Computed values

Q: What does r²SCAN+rVV10 give for Ru(EtCp)2 adsorbed on amorphous SiO2 with 2.1 OSiMe3 and 2.1 OH per nm² (adsorbed without dissociation, 0.69/nm²) (remark: not checked against measurements; one small patch, and a learned potential made the glass)?
A: The electronic adsorption energy ΔE_ads, exothermic negative is -0.84 eV.

Task: estimate the rev-vdW-DF2//r²SCAN+rVV10 result for AlMe3 adsorbed on chlorinated monoclinic HfO2(-111), with 2.3 terminal Cl and 6.9 bridging Cl per nm² (adsorbed without dissociation, 0.76/nm²) (remark: not checked against measurements; counts from the monomer, though the vapour can be largely dimers).
Answer: electronic adsorption energy ΔE_ads, exothermic negative -0.53 eV

Q: What does RPA+rSE@PBEsol//r²SCAN+rVV10 give for AlCl₃ on hydroxylated α-Al₂O₃(0001) with 15.3 bridging OH per nm² (adsorbed without dissociation, 0.73/nm²) (remark: not checked against measurements; counts from the monomer, though the vapour can be largely dimers)?
A: The electronic adsorption energy ΔE_ads, exothermic negative is -2.41 eV.

Task: estimate the rev-vdW-DF2 result for CO-precovered Ru(0001) (9.8 CO per nm²) with adsorbed H₂ (1.02 nm² surface supercell) (remark: this method missed its lab check on clean surfaces).
Answer: adsorbate binding energy (negative = attractive) -0.40 eV

Task: estimate the rev-vdW-DF2 result for Ti(N(CH3)2)2Cl2 adsorbed on Si-terminated C54-TiSi2(111) precovered with 17.6 Si per nm² (1.36 nm² cell) (remark: this method missed its lab check on clean surfaces; the surface itself rearranges; the layer rearranges into a lower form than its reference; the layer has a lower arrangement that the search missed; the search may have missed a lower arrangement of the layer).
Answer: adsorbate binding energy (negative = attractive) -0.80 eV

Q: What does r²SCAN+rVV10//rev-vdW-DF2 give for AlH3(N(CH3)3) adsorbed on Al/Sc-terminated Al3Sc(111) precovered with 6.9 Cl per nm² (1.16 nm² surface supercell) (remark: the same calculation in rev-vdW-DF2 missed its lab check on clean surfaces; an adsorbed state may be short-lived; it may split as it lands)?
A: The adsorbate binding energy (negative = attractive) is -1.42 eV and the adsorption energy penalty vs. the clean surface (positive = weaker binding) is 0.21 eV.

Task: estimate the RPBE//rev-vdW-DF2 result for AlHF₂* on Al/Ni-terminated NiAl(110) (remark: the same calculation in rev-vdW-DF2 missed its lab check).
Answer: adsorbate binding energy (negative = attractive) -1.32 eV and E_f [reference phases: Al(s), HF(g), H₂(g)] -3.40 eV

Task: estimate the RPA+rSE@PBEsol//r²SCAN+rVV10 result for adsorbed H₂S on Si(111):H with every surface Si site bearing one H (adsorbed without dissociation, 0.87/nm²) (remark: not checked against measurements).
Answer: electronic adsorption energy ΔE_ads, exothermic negative -0.12 eV

Q: What does r²SCAN+rVV10//rev-vdW-DF2 give for Si2H6 adsorbed on Si-terminated CoSi2(111) precovered with 6.3 CH2CHCH2 per nm² (1.12 nm² cell) (remark: the same calculation in rev-vdW-DF2 missed its lab check on clean surfaces; the surface itself rearranges; the search may have missed a lower arrangement of the layer)?
A: The adsorbate binding energy (negative = attractive) is -0.35 eV and the adsorption energy penalty vs. the clean surface (positive = weaker binding) is -0.02 eV.

Q: What does rev-vdW-DF2 give for the C(CH₂CH₃)CH₂CH₂CH₂CH ring adsorbed on Al/Co-terminated CoAl(110) (remark: this method missed its lab check)?
A: The adsorbate binding energy (negative = attractive) is -1.12 eV and the ΔE_form (ref. CH₄(g) and H₂(g)) is 4.76 eV.

Q: What does r²SCAN+rVV10 give for HCl on clean NiSi(010) (Pnma setting, b the shortest axis) (adsorbed without dissociation, 0.89/nm²) (remark: not checked against measurements; the thin slab distorts; the surface is metastable, as it has a lower form; at best metastable, as a reacted form is lower in r2SCAN+rVV10)?
A: The electronic adsorption energy ΔE_ads, exothermic negative is -0.34 eV.

Q: What does ωB97M-V//r²SCAN+rVV10 give for HfCp(NMe2)3 adsorbed on β-Si3N4(0001) with 6.0 OH and 6.0 NH per nm² (coverage 0.67 per nm², intact) (remark: not checked against measurements; the surface is metastable, as it has a lower form; at best metastable, as a reacted form is lower in r2SCAN+rVV10)?
A: The electronic adsorption energy ΔE_ads, exothermic negative is -1.04 eV.

Q: What does rev-vdW-DF2 give for adsorbed SiCl₂I₂ on the Ni-terminated (100) surface of δ-Ni₂Si (axis convention b < a < c) (remark: this method missed its lab check; some starts fell apart, so it may be short-lived)?
A: The adsorbate binding energy (negative = attractive) is -1.69 eV and the E_f (vs. HCl(g), SiH₄(g), HI(g), H₂(g)) is -4.55 eV.

Task: estimate the RPA@PBEsol//r²SCAN+rVV10 result for AlMe2Cl adsorbed on a free monolayer of MoS2 (adsorbed without dissociation, 0.72/nm²) (remark: not checked against measurements; counts from the monomer, though the vapour can be largely dimers).
Answer: electronic adsorption energy ΔE_ads, exothermic negative -0.43 eV

Q: What does r²SCAN+rVV10 give for adsorbed CF₄ on a hydroxylated wurtzite ZnO(101̄0) slab with 3.0 terminal OH, 3.0 bridging OH and 3.0 H₂O per square nanometre (adsorbed without dissociation, 0.75/nm²) (remark: not checked against measurements)?
A: The electronic adsorption energy ΔE_ads, exothermic negative is -0.31 eV.

Task: estimate the RPBE//rev-vdW-DF2 result for adsorbed TaF₅ on Al-terminated Al₃Ta(110) (remark: the same calculation in rev-vdW-DF2 missed its lab check).
Answer: adsorbate binding energy (negative = attractive) -0.88 eV and E_f [reference phases: Ta(s), HF(g), H₂(g)] -6.14 eV